Calculated properties

crystal, symmetry, system, functional, remark, result
Ga1 In1 Te5, I-4, "(100) facet, slab thickness = 15.9 Å", DFT-PBE, -, ionization potential 4.84 eV
Al4 Cu1 Ru1, I422, "(100) facet, slab thickness = 12.0 Å", vdW-DF-cx, -, electron work function 4.26 eV
ScIn3O6, Pc, -, SCAN, -, E_form -2.33 eV/atom
Au3 P1 S3, R3c, -, PET-MAD-S 1.6 (machine-learned potential), -, volume 21.9 Å3/atom
Na3LiNb4N8, R-3m, -, MACE-MPA-0 (machine-learned potential), -, bulk elastic modulus 131 GPa
Mg5 O6 Zn1, Cmmm, -, DFT (LDA), doubtful: it includes the strain energy of another functional's geometry, E_form -2.93 eV/atom
orthorhombic PtSi, Pnma, "(100) facet, slab thickness = 11.3 Å", DFT-PBE, -, E_surf 1.44 J m-2
Cl1 Cs1 I1 Tl1, P4mm, "(110) facet, slab thickness = 3.4 Å", WC, -, electron affinity χ 1.93 eV